Within rev-vdW-DF2, Br in place of one Mo atom 3.0 Å below the Mo(100) surface is found to have a Δz of Br from the topmost clean-surface atoms (positive outward) of -3.25 Å, a Br off-centering distance of 0.23 Å, a shortest Br–Mo distance of 2.61 Å, a QTAIM charge of Br of -0.62 e and a largest host-lattice atomic displacement u_max of 0.37 Å.
interstitial O in non-crystalline InGaZnO4 (at a site where it rests at charge 0 as a peroxide ion, with O bonded to In at 2.22 Å, and O bonded to Ga at 1.92 Å, Ga at 2.08 Å, In at 2.39 Å) was studied in HSE06 (relaxed in HSE06) (remark: a learned potential made the glass; not checked against measurements, and a related check on crystals missed; one site in one model; includes a lasting rearrangement of the glass), where its (-1/0) thermodynamic transition level below the conduction band edge equals 1.10 eV, its (-2/-1) thermodynamic transition level below the conduction band edge equals 1.35 eV, its (-2/0) thermodynamic transition level above the valence band edge equals 1.51 eV, its (-1/0) thermodynamic transition level above the valence band edge equals 1.63 eV and its (-2/-1) thermodynamic transition level above the valence band edge equals 1.38 eV.
An O atom (neighbours Ga at 1.88 Å (which has 4 O), In at 2.05 Å (5 O), Zn at 2.18 Å (5 O), In at 2.22 Å (6 O)) in amorphous phase of In-Ga-Zn-O with 10:1:1 cation stoichiometry (defect-free, quenched sample 4) was studied in r2SCAN (remark: not checked against measurements; a learned potential made the glass), where its O 1s binding energy shift without final-state effects, relative to the O average in the defect-free film equals -0.12 eV.
An O atom (of a hydroxyl; neighbours Zn at 2.04 Å (which has 4 O), In at 2.14 Å (6 O), Ga at 2.18 Å (5 O); H at 1.022 Å; 1.02 Å from the defect) at interstitial H (charge +1; as a hydroxyl; nearest metals Zn at 2.4 Å, Ga at 2.5 Å, In at 2.6 Å, In at 2.7 Å and In at 2.7 Å) in amorphous phase of In-Ga-Zn-O with 2:1:1 cation stoichiometry (1 eV broadening, energy scale calibrated to ZnO's measured peak) was studied in r2SCAN with a full core hole (remark: not checked against measurements; a learned potential made the glass), where its σ_peak (O K-edge absorption, 1st of 2 peaks) equals 0.83 Mb and its σ_abs at O K-edge peak 2 of 2 equals 1.51 Mb.